According to transition-state theory on HSE06-D3(BJ)//r2SCAN+rVV10, the reaction O-[C4H12NSi]* + HfI4 → O-HfI3* + [C4H12NSi]I at a full inhibitor layer of bis(dimethylamino)dimethylsilane (bound by SiMe2(NMe2)2 + H* → SiC4H12N* + C2H7N; 1.7 per nm²), less one molecule per cell, on amorphous HfO2 with 6.7 OH per 100 Å² of surface (1.19 nm² surface unit cell, gas-phase pressure of 10 Pa) (remark: not checked against measurements; one patch of a glass that a learned potential made; with estimated vibrations) has a log10 of the net rate per site in s⁻¹ at 350 °C, ignoring competing reactions of -0.3.